First-principles data

## Sc₄Mo₃ (R-3)
DFT-r2SCAN results
mass density: 5.67 g/cm³
formation energy ΔE_cp relative to the most competing phases: 155 meV per atom
cohesive energy per atom: 4.56 eV per atom
total DOS at the Fermi energy: 0.70 per eV per atom

## LiGaAl₃P₃S₂ (Cmc2₁)
r²SCANh results
total magnetic moment per atom: 0.00 μB per atom

## AlSi₃C₃N (P3m1), temperature: 300
DFT-HSE06 results
κ_L along the highest-κ_L direction (BTE, HSE06, 300 K): 370.94 W m⁻¹ K⁻¹
orientation-averaged phonon thermal conductivity at 300 K excluding phonon-isotope scattering (BTE with the HSE06 hybrid functional): 345.67 W m⁻¹ K⁻¹
four-phonon scattering fraction for heat-carrying phonons at 300 K (BTE, HSE06): 1.4 %
phonon MFP at 50% of cumulative κ_L at 300 K from the HSE06 Boltzmann transport equation: 552.2 nm
κ_lat (a axis, 300 K, HSE06 BTE): 370.94 W m⁻¹ K⁻¹
HSE06 phonon thermal conductivity in the b direction at 300 K from Boltzmann transport theory: 370.94 W m⁻¹ K⁻¹

## ZrNbN₂ (R-3m)
DFT-r2SCAN results
modulus of elasticity in shear: 161 GPa
Young's modulus E: 408 GPa

## Tl4Si2Te5Se (P-1)
DFT-HSE06 results
computed smallest direct band-gap energy E_g,dir: 1.31 eV

## LuYO3 (P63cm)
DFT-r2SCAN results
modulus of elasticity in shear: 67 GPa
Young's modulus E: 175 GPa

## β-AgAlO₂
r²SCAN+rVV10, averaged at 300 K results
average effective mass of holes: 3.25 m_0

## LiCo₄GaO₈ (R-3m)
Boltzmann equation in the hybrid HSE06 results
off-diagonal share of the lattice thermal conductivity at 300 K in an HSE06 BTE calculation: 1.16 %
κ_ph anisotropy ratio (max/min, 300 K, HSE06-BTE): 1.04
κ_L along the lowest-κ direction at 300 K (HSE06, BTE): 60.29 W m⁻¹ K⁻¹
mean frequency-normalised phonon linewidth at 300 K from HSE06 Boltzmann transport: 0.30 %
Tr(κ_ph)/3 at 300 K at the HSE06 level: 61.1 W m⁻¹ K⁻¹

## HgCd₂ZnSe₄ (P-42m), temperature: 150
Boltzmann equation in r²SCAN+rVV10 results
directionally averaged lattice thermal conductivity κ_L at 150 K from the r2SCAN phonon BTE: 3.06 W m⁻¹ K⁻¹
lattice contribution to the thermal conductivity along the least conducting axis at 150 K, calculated by solving the BTE with the r²SCAN functional: 2.99 W m⁻¹ K⁻¹
lattice thermal conductivity anisotropy ratio κ_max/κ_min at 150 K (BTE, r2SCAN): 1.07
average phonon linewidth-to-frequency ratio at 150 K from the Boltzmann transport equation with r2SCAN: 1.62 %
coherence fraction κ_C/(κ_P + κ_C) at 150 K from r2SCAN BTE calculations: 2.38 %

## ordered Hg₀.₅Zn₀.₅Te (I-42d), temperature: 600, bands: hse06, carriers: holes, doping: 19
AMSET without the carriers' screening of phonons (r²SCAN's bands fitted to HSE06's, with spin-orbit coupling) results
AMSET-calculated hole mobility μ_h at 600 K: 28 cm²/Vs
hole drift mobility along the second-best axis at T = 600 K from AMSET: 27 cm²/Vs
relative contribution of polar optical phonons to hole scattering in the pure crystal at 600 K: 94 %
1/τ_POP (holes, pure crystal, 600 K): 119.4 per ps
hole drift mobility μ computed using AMSET at a carrier density of 10¹⁹ cm⁻³ and 600 K: 26 cm²/Vs
electrical conductivity σ computed with AMSET for 10¹⁹ cm⁻³ hole doping at 600 K: 42 S/cm

## LiAgSe (P6₃/mmc)
r²SCAN with spin-orbit coupling results
E_inv (r2SCAN, negative for inverted bands): 0.34 eV

## In₃AsP₂ (Imm2)
DFT-r2SCAN results
total magnetic moment per atom: 0.00 μB per atom

## ordered In₀.₅Al₀.₅N (I-42d)
DFT-r2SCAN results
atomic volume: 12.7 Å3/atom

## Y₂S₃ (P-4m2), temperature: 300
DFT-r2SCAN results
maximum directional lattice thermal conductivity at 300 K from the Boltzmann transport equation with r2SCAN: 8.20 W m⁻¹ K⁻¹
κ_L (avg., isotopically pure, 300 K, r2SCAN-BTE): 7.46 W m⁻¹ K⁻¹
4-phonon to total scattering rate ratio for heat-carrying modes (phonon BTE, r2SCAN, 300 K): 4.0 %
phonon mean free path at 50% cumulative lattice thermal conductivity at 300 K (BTE, r2SCAN): 21.5 nm
BTE-calculated LTC along the a axis at 300 K using r2SCAN: 8.20 W m⁻¹ K⁻¹
component of the lattice thermal conductivity tensor along b at 300 K (DFT-r2SCAN, BTE): 8.20 W m⁻¹ K⁻¹

## La₃Al₂I₄ (P3m1)
DFT-r2SCAN results
atomic volume: 37.7 Å3/atom

## Li₂VO₂Cl (C2/m), temperature: 300, mass of: Cl, mass: 19.0
Boltzmann equation in r²SCAN+U, with Cl's mass set to 19 results
mean phonon Γ/ω at 300 K (r2SCAN+U BTE, atomic mass of one species altered): 5.26 %
fraction of κ_L due to wave-like tunneling at 300 K from the r2SCAN+U Boltzmann transport equation with one element's atomic mass altered: 14.01 %
proportion of heat-carrying phonon scattering caused by 4-phonon interactions at 300 K (Peierls-Boltzmann equation, r2SCAN with a Hubbard U correction, one element assigned a different mass): 13.6 %
mean free path above which phonons carry half of the heat at 300 K (Boltzmann transport equation, r²SCAN+U, altered mass for one element): 4.5 nm